{"formula": "zirconium mononitride (ZrN)", "sg": "Fm-3m", "case": "fluorine trapped by the nitrogen vacancy, F next to 6 Zr", "xc": "r2SCAN meta-GGA", "minimum F-Zr distance [Å]": 2.46, "distance from F to the nearest ideal N lattice site (vacant) [Å]": 0.00}